Q: What does DFT-PBEsol give for CaRh3Ge2 [#191]?
A: The lowest zone-center optical phonon frequency (negative if imaginary) is 67.72 cm^-1.

Task: estimate the DFT-r2SCAN result for Ta2Zn [#69] (+2% uniaxial strain along [010], other dimensions held).
Answer: power reflection coefficient at 589 nm 50.99 %, refractive index at a wavelength of 589 nm 3.002, extinction coefficient κ (λ = 589 nm) 2.913, refractive index at a wavelength of 193 nm 1.535 and extinction coefficient κ (λ = 193 nm) 2.331

Task: estimate the DFT-HSE06 result for MgPbZn2Te4 [Amm2] (on the lattice of MgCdZn2Te4).
Answer: calculated band-gap energy 0.8 eV

Q: What does DFT-PBEsol give for Zr3PdNiCuAl3 [#174] (+1.5% biaxial strain in the (11-20) plane)?
A: The calculated band-gap energy is 0.0 eV.

Task: estimate the DFT-r2SCAN result for MgSbTe2Br [#12].
Answer: hole effective mass (harmonic mean over directions) 0.526 m_0, shear modulus (VRH average) 14.62 GPa, VRH Young's modulus 35.96 GPa, Hill-averaged Poisson ratio 0.230 and polycrystalline longitudinal sound velocity 2.897 km/s

Q: What does BEEF-vdW give for Co2Rh2NiAg [#38]?
A: The magnetization M is 1.0 μ_B/atom.

Task: estimate the DFT-PBEsol result for WCu8 [#139].
Answer: DOS within ~0.2 eV of EF 0.466 states/eV per atom

Q: What does DFT-HSE06 give for In2AlSb3 [#65] (remark: doubtful: it includes the strain energy of another functional's geometry)?
A: The formation energy from the elements is 0.0 eV per atom.